Calculated properties

Within BLYP, hexagonal ordered WS<sub>1.5</sub>Se<sub>0.5</sub> (P-6m2) (P-6m2-type order, 20% pairs of dissimilar atoms) (remark: doubtful: it includes the strain energy of another functional's geometry) is found to have an energy relative to the P-3m1 order with 20% unlike pairs of -0.154 meV/atom.